First-principles data

[r2SCAN] thallium vanadium oxide (Tl4V2O7) in P-3m1: density = 7.21 g cm⁻³, ΔE vs. competing phases = -18 meV per atom, cohesion energy = 4.76 eV per atom [observed: Tl4V2O7 (phase not stated): density = 8.21 g/cm³ (292 K)]
[r2SCAN] titanium boride (Ti3B2) in P4/mbm: density = 4.64 g cm⁻³, ΔE vs. competing phases = 77 meV per atom, cohesion energy = 5.92 eV per atom, electronic density of states at the Fermi level N(EF) = 0.52 per eV per atom
[r2SCAN+D4] GaSeCl in Pnnm: density = 4.02 g cm⁻³, ΔE vs. competing phases = -42 meV per atom [observed: GaSeCl (phase not stated): density = 3.54 g/cm³]
[r2SCAN+rVV10] Rb4P21I in Cmcm: density = 2.61 g cm⁻³, ΔE vs. competing phases = -15 meV per atom, cohesion energy = 3.41 eV per atom
[r2SCAN] chalcopyrite-type ZnGeP2: density = 4.17 g cm⁻³, ΔE vs. competing phases = -42 meV per atom, cohesion energy = 3.32 eV per atom [observed: density = 4.175 g/cm³ (chalcopyrite)]
[r2SCAN] Na-Au-Zn compound NaAu4Zn2 in I4/mmm: density = 12.64 g cm⁻³, ΔE vs. competing phases = 9 meV per atom, cohesion energy = 2.82 eV per atom, electronic density of states at the Fermi level N(EF) = 0.19 per eV per atom
[PBE] lanthanum technetium silicide (LaTc2Si2) in I4/mmm: density = 7.04 g cm⁻³, ΔE vs. competing phases = 16 meV per atom, cohesion energy = 6.01 eV per atom, electronic density of states at the Fermi level N(EF) = 1.16 per eV per atom
[r2SCAN+rVV10] cesium bismuth selenide (Cs2BiSe6) in R-3: density = 5.38 g cm⁻³, cohesion energy = 2.91 eV per atom, electronic density of states at the Fermi level N(EF) = 0.288 per eV per atom